Calculated properties

* ordered SnS₁.₄Se₀.₆ [No. 8]: optB88-vdW (remark: doubtful: it includes the strain energy of another functional's geometry) E_form -0.40 eV/atom
* Co₄FeMn₃P₄ [No. 6]: GGA-PBEsol E_form -0.71 eV/atom
* GaVSb [No. 151]: PET-OMat-S (machine-learned potential) E_form 0.00 eV/atom
* Sc₂Ge₂S₅ [No. 164], two-dimensional structure, 1 ML: GGA-PBE (remark: doubtful: it includes the strain energy of another functional's geometry) E_form -1.18 eV/atom
* B8 MgTe: GGA-PBEsol E_form -0.84 eV/atom [expt.: MgTe (phase not stated): formation enthalpy -50 kcal/mol (298 K)]
* CsRbNa2H4O4 [Cm]: PBE+D4 E_form -1.29 eV/atom
* ordered HfSe₀.₅S₁.₅ [No. 8]: DFT-LDA (remark: doubtful: it includes the strain energy of another functional's geometry) E_form -1.60 eV/atom
* Nb₅TaO₉Se₃ [No. 157]: PBE+D3(BJ) E_form -1.80 eV/atom
* SiH [No. 164], two-dimensional structure, 1 ML: rev-vdW-DF2 E_form 0.10 eV/atom
* PbSnSi₃Ge₅ [No. 1]: r2SCAN+rVV10 (remark: doubtful: it includes the strain energy of another functional's geometry) E_form 0.09 eV/atom
* Tl₉ScYLa [No. 156]: DFT-LDA (remark: doubtful: it includes the strain energy of another functional's geometry) E_form -0.32 eV/atom
* SnGeO4 [C2]: SevenNet-0 (machine-learned potential) E_form -1.50 eV/atom